Calculated properties

In2AlPAs2 (space group P3m1), neutral P vacancy (next to 3 Al and 1 In), 48-atom cell by PBE0 (remark: doubtful) -> calculated maximum bandgap in the neighbourhood of the Fermi energy 0.275 eV, calculated highest occupied to lowest unoccupied eigenvalue gap 0.000 eV, total spin magnetic moment of the cell 0.500 Bohr magnetons, maximum site-projected spin moment 0.052 Bohr magnetons
trigonal BeMgTe<sub>4</sub>Zn<sub>2</sub> (space group P3m1), Ga dopant on a Zn site (site 1 of 2), on 1 of 8 sublattice sites by HSE06 (remark: doubtful) -> calculated maximum bandgap in the neighbourhood of the Fermi energy 1.182 eV, total spin magnetic moment of the cell 0.500 Bohr magnetons, maximum site-projected spin moment 0.126 Bohr magnetons